Calculations on LaRhZnSi2 [I-4m2, no. 119] with r²SCAN yield an electrons per atom (filled shells, Zn 3d) of 9.9, a band centre from the Fermi level (filled shells, Zn 3d) of -7.67 eV, an electrons per atom (filled shells, Si 3p) of 3.1 and a band centre from the Fermi level (filled shells, Si 3p) of -3.31 eV.
Calculations on La2ZnMoO6 [P-1, no. 2] with r2SCAN+U yield a Curie Weiss temperature of -1.1 K.